Computed values

gas-phase dissociation AlH2(SMe) → AlH(SMe) + H; PBE0-D3(BJ)//ωB97X-D3(BJ) (remark: not checked against measurements); BDE(0 K) 3.35 eV
SiFBrI + H channel of gas-phase SiHFBrI dissociation; B2GP-PLYP-D3(BJ)//ωB97X-D3(BJ) (remark: not checked against measurements); BDE(0 K) 3.70 eV
gas-phase dissociation GeMe2(OMe) → GeMe2 + OCH3; PBE0-D3(BJ)//ωB97X-D3(BJ) (remark: not checked against measurements; a structure keeps a stray imaginary mode); BDE(0 K) 2.61 eV
the gas-phase dissociation Ru(CO)3(NMe3) → Ru(CO)3 + NMe3; r2SCAN-D4//ωB97X-D3(BJ) (remark: not checked against measurements); BDE(0 K) 1.65 eV
gas-phase dissociation In(C5Me5)Me2 → InMe2 + C5Me5; PBE0-D3(BJ)//ωB97X-D3(BJ) (remark: not checked against measurements); BDE(0 K) 2.18 eV
gas-phase dissociation Ga(NMe2)3 → Ga(NMe2)2 + NMe2; B2GP-PLYP-D3(BJ)//ωB97X-D3(BJ) (remark: not checked against measurements); BDE(0 K) 3.21 eV
the gas-phase dissociation BCl(NH3) → B(NH3) + Cl; ωB97M-V//ωB97X-D3(BJ) (remark: not checked against measurements); BDE(0 K) 5.01 eV
gas-phase dissociation Hf(tBu)(OMe)3 → Hf(tBu)(OMe)2 + OCH3; PBE0-D3(BJ)//ωB97X-D3(BJ) (remark: not checked against measurements); BDE(0 K) 5.14 eV
the gas-phase dissociation IrOF2 → IrOF + F; ωB97M-V//ωB97X-D3(BJ) (remark: not checked against measurements); BDE(0 K) 3.27 eV
removal of CO from gaseous Mn(CO)2 to leave Mn(CO); ωB97M-V//ωB97X-D3(BJ) (remark: not checked against measurements; a ligand is only loosely held, with no true bond); BDE(0 K) 0.01 eV
gas-phase dissociation CuCp(NCMe) → Cu(NCMe) + Cp, NCMe: acetonitrile; ωB97M-V//ωB97X-D3(BJ) (remark: not checked against measurements); BDE(0 K) 3.41 eV
gas-phase dissociation SiEtF3 → SiF3 + C2H5; ωB97M-V//ωB97X-D3(BJ) (remark: not checked against measurements); BDE(0 K) 4.24 eV
gas-phase dissociation HfF3(NMe2) → HfF2(NMe2) + F; B2GP-PLYP-D3(BJ)//ωB97X-D3(BJ) (remark: not checked against measurements); BDE(0 K) 6.87 eV
the gas-phase dissociation ZrCl → Zr + Cl; r2SCAN-D4//ωB97X-D3(BJ) (remark: not checked against measurements; a ground state's spin is unsure; an atom's spin-orbit lowering may be too small); BDE(0 K) 5.09 eV
gas-phase dissociation InMe3(OH2) → InMe2(OH2) + CH3; B2GP-PLYP-D3(BJ)//ωB97X-D3(BJ) (remark: not checked against measurements); BDE(0 K) 2.73 eV
gas-phase dissociation ZnMeBr → ZnBr + CH3; r2SCAN-D4//ωB97X-D3(BJ) (remark: not checked against measurements); BDE(0 K) 2.94 eV
removal of NH2 from gaseous MoF5(NH2) to leave MoF5; CCSD(T)//ωB97X-D3(BJ) (remark: not checked against measurements; some of this molecule's thresholds have a large triples correction); BDE(0 K) 2.28 eV
Cu(OH2) + Cl channel of gas-phase CuCl(OH2) dissociation; ωB97M-V//ωB97X-D3(BJ) (remark: not checked against measurements); BDE(0 K) 4.74 eV
gas-phase dissociation AsH(iPr) → AsH + iPr; PBE0-D3(BJ)//ωB97X-D3(BJ) (remark: not checked against measurements); BDE(0 K) 2.25 eV
removal of NH3 from gaseous TaF5(NH3) to leave TaF5; B2GP-PLYP-D3(BJ)//ωB97X-D3(BJ) (remark: not checked against measurements); BDE(0 K) 1.36 eV
gas-phase dissociation SiI(NMe2) → SiI + NMe2; CCSD(T)//ωB97X-D3(BJ) (remark: not checked against measurements); BDE(0 K) 3.94 eV
removal of CO from gaseous AlH3(CO) to leave AlH3; r2SCAN-D4//ωB97X-D3(BJ) (remark: not checked against measurements); BDE(0 K) 0.56 eV
removal of OH from gaseous TeO2(OH)2 to leave TeO2(OH); PBE0-D3(BJ)//ωB97X-D3(BJ) (remark: not checked against measurements); BDE(0 K) 2.59 eV
MnF + F channel of gas-phase MnF2 dissociation; ωB97M-V//ωB97X-D3(BJ) (remark: not checked against measurements); BDE(0 K) 5.58 eV